| compound | symmetry | case | theory | remark | result |
|---|---|---|---|---|---|
| Zr3S4Se2 | C2/m, no. 12 | nanosheet, 1 ML | PBE+D3(BJ) | - | electron affinity (EA) 5.23 eV |
| SnGe3N2Br2 | - | nanosheet | HSEsol | doubtful | ionization potential (IP) 5.76 eV |
| ordered Bi2Se0.5Te2.5 | - | nanosheet | GGA-PBE | - | ionization potential (IP) 5.33 eV |
| CdMg2ZnO4 | Amm2, no. 38 | - | MACE-MPA-0+D3(BJ) (machine-learned potential) | - | G_H 24.98 GPa; modulus of elasticity (Hill average) 69.22 GPa; Γ-point frequency of the computational cell's topmost phonon branch 583.9 cm-1; mixing enthalpy with respect to Amm2 CdZn3O4 and Amm2 CdMg3O4 -0.997 meV atom⁻¹; ν_VRH 0.386; longitudinal wave speed c_L in a polycrystal 5.512 km s⁻¹ |
| ordered Mg0.5Zn0.5Cl2 | C2/m, no. 12 | - | PET-MAD-S 1.6+D3(BJ) (machine-learned potential) | - | G_H 14.24 GPa; modulus of elasticity (Hill average) 35.93 GPa |
| CoAgAl2 | P4/mmm, no. 123 | neutral Co-on-Ag antisite defect, relative to the pure elements, supercell of 32 atoms | r²SCAN | doubtful: it includes the strain energy of another functional's geometry | formation energy E_f -0.10 eV |
| TaGa2Al | - | (100) slab, thickness ~8 Å, Tl replacing the outermost Al atoms | optB86b-vdW | - | electronic DOS in a window of about ±0.2 eV centered on the Fermi energy 0.575 states/eV per atom |
| TaNbO5 | Cm | (010) surface, 9.6 Å film | GGA-PBEsol | - | E_surf 0.80 J/m^2 |